Calculations on interstitial H (charge 0; spin moment 1 μB; 0.1 Å into the 4H-SiC from the interface; nearest its centre are H at 0.0 Å, C at 1.1 Å and O at 2.3 Å) in a stack of SiO2 on 4H-SiC(1-100) with PBEsol on HSE06 geometries (remark: atoms' shifts narrowly missed their lab check; one small model of the interface) yield an initial-state contribution to the defect-induced C 1s binding-energy shift of an atom 1.1 Å from the defect's center of -0.42 eV, an initial-state contribution to the defect-induced O 1s binding-energy shift of an atom 2.3 Å from the defect's center of 0.14 eV, an initial-state ΔBE(Si 2p) due to the defect (single atom, lower ΔBE of 2 site types 2.4 Å from defect center) of -0.34 eV, a mean initial-state Si 2p core-electron binding energy shift (ΔCEBE) induced by the defect on 2 atoms lying 2.4 Å from its centre, the higher in value of 2 classes at that radius of -0.05 eV, a defect-induced initial-state O 1s binding-energy shift averaged over 2 atoms 2.6 Å from the defect center of -0.01 eV and an initial-state contribution to the defect-induced Si 2p binding-energy shift of an atom 2.8 Å from the defect's center of -0.08 eV.